DFT results

Within PBE, TiPbSb2 (R3m) is found to have a formation energy of 0.1 eV per atom. NiLi2Na4O4 (P2_1/m) was studied in PBE+U, where its formation energy equals -1.5 eV per atom. Si3GeSn2 (Imm2) was studied in r2SCAN, where its formation energy equals 0.1 eV per atom. Ni4PtCo2Fe (P4mm) was studied in MACE-MPA-0 (machine-learned potential), where its formation energy equals -0.1 eV per atom. sodium bismuth fluoride (R-3m) was studied in r2SCAN+D3(BJ) (remark: doubtful: it includes the strain energy of another functional's geometry), where its formation energy equals -2.7 eV per atom. Within PET-OMAD-S (machine-learned potential), InSc2YN4 (R3m) is found to have a formation energy of -1.4 eV per atom. Within MACE-MPA-0 (machine-learned potential), BiScO3 (Pm-3m) is found to have a formation energy of -2.2 eV per atom. FeSnSr2O6 (Fm-3m) was studied in LAK, where its formation energy equals -2.4 eV per atom. Within PBE, NbTaC2 (P4/mmm) is found to have a formation energy of -0.6 eV per atom. Sn2FeNbO6 (P4/mmm) was studied in PBEsol, where its formation energy equals -1.7 eV per atom. SnCo2La2 (Cmce) was studied in PBE, where its formation energy equals -0.3 eV per atom. Within PBE+U, MnHfPb2O6 (P4mm) is found to have a formation energy of -2.3 eV per atom.